Computed values

Q: What does MACE-MPA-0 (machine-learned potential) give for Al4AsP3 (Amm2)?
A: The bulk modulus B is 95 GPa.

Task: estimate the SevenNet-0 (machine-learned potential) result for Ni5AuZn6 (Pmmm) (+3% biaxial strain in the (100) plane, other dimensions held) (remark: doubtful: it relaxed to a cell whose proportions differ from the given one's by over 8%).
Answer: strain energy 17.77 meV atom⁻¹ and mean biaxial stress (tension positive) 6.872 GPa

Task: estimate the vdW-DF-cx result for Fe3Ni4Hg intermetallic (Pmmm) (+0.8% biaxial strain in the (001) plane).
Answer: theoretical band-gap energy 0.00 eV

Q: What does DFT (PBE) give for TlAlBi2 intermetallic (P4/mmm)?
A: The ΔEf is 0.19 eV atom⁻¹.